First-principles data

- free-standing (001) slab of polar orthorhombic (Pca21) HfO2 with 12 cation layers, P ∥ c, F⁻(ads) on the P+ face and substitutional F_O on the P− face, 1 of each per 26 Å² cell: r²SCAN+rVV10 (remark: not checked against measurements; the k-mesh can miss a band edge) ionisation energy (polarization's positive face) 6.89 eV, ionisation energy (polarization's negative face) 7.27 eV, electron affinity (polarization's positive face) 2.75 eV, electron affinity (polarization's negative face) 3.13 eV, computed band gap (counting any surface states) 4.15 eV
- antipolar Pbca ZrO2 (100) slab in vacuum (6 cation layers), H2O adsorbed on both surfaces at 2 per 27 Å² each, indexed to lattice parameters 10.1, 5.3 and 5.1 Å: r²SCAN+rVV10 (remark: the same calculation in HSE06 missed its lab check; sensitive to the arrangement of H; the k-mesh can miss a band edge) ionisation energy (from the bulk band edge, mean of both faces) 7.33 eV
- M-phase (P21/c) Hf0.5Zr0.5O2 (111) film with 4 layers of metal ions and vacuum on both sides, bare, with alternating planes of hafnium and zirconium: r²SCAN+rVV10 (remark: not checked against measurements; the k-mesh can miss a band edge) ionisation energy (mean of both faces) 7.12 eV, electron affinity (mean of both faces) 2.77 eV, computed band gap (counting any surface states) 4.35 eV
- a free-standing (110) film of 4 cation layers cut from rutile (P42/mnm) TiO2, at -2% biaxial strain, bare: r²SCAN+rVV10 (remark: the same calculation in HSE06 missed its lab check; the k-mesh can miss a band edge) ionisation energy (from the bulk band edge, mean of both faces) 7.65 eV
- free-standing rock-salt (Fm-3m) MgO(110) slab with 10 cation layers, 2×2 cell, with 1 × (O replaced by 2 F) on each face per 50 Å² cell: r²SCAN+rVV10 (remark: not checked against measurements; the k-mesh can miss a band edge) ionisation energy (mean of both faces) 5.78 eV, electron affinity (mean of both faces) 2.57 eV, computed band gap (counting any surface states) 3.21 eV
- free-standing rock-salt (Fm-3m) ZnO(100) slab with 12 cation layers, without adsorbed species: r²SCAN+rVV10 (remark: not checked against measurements; the k-mesh can miss a band edge) ionisation energy (mean of both faces) 5.26 eV, electron affinity (mean of both faces) 3.83 eV, computed band gap (counting any surface states) 1.43 eV
- free-standing α-Ga2O3(01-12) slab (corundum, R-3c) with 7 cation layers, indices in the a, b, c = 5.0, 5.0, 13.4 Å setting, adsorbate-free: one-shot HSE06 on r²SCAN+rVV10 orbitals and geometries (remark: this method missed its lab check; the k-mesh can miss a band edge) ionisation energy (from the bulk band edge, face with the higher vacuum level) 9.41 eV, ionisation energy (from the bulk band edge, face with the lower vacuum level) 8.09 eV
- T-phase (P42/nmc) HfO2 (101) film with 6 layers of metal ions and vacuum on both sides, Miller indices based on a 3.6 × 3.6 × 5.2 Å unit cell, unpassivated, 2 Sc_Hf + 1 V_O per 45 Å² cell, Sc in the surface cation layer: r²SCAN+rVV10 (remark: not checked against measurements; includes the doped film's leaving its phase; the k-mesh can miss a band edge) ionisation energy (face near the dopants) 6.80 eV, ionisation energy (far face) 4.83 eV, electron affinity (face near the dopants) 4.14 eV, electron affinity (far face) 2.16 eV, computed band gap (counting any surface states) 2.67 eV
- substrate-free SnO2 film (tetragonal rutile, P42/mnm) with (100) orientation and 6 layers of cations, biaxial strain ε = -2%, bare surfaces: HSE06 on r²SCAN+rVV10 geometries (remark: this method missed its lab check; the k-mesh can miss a band edge) ionisation energy (from the bulk band edge, mean of both faces) 9.41 eV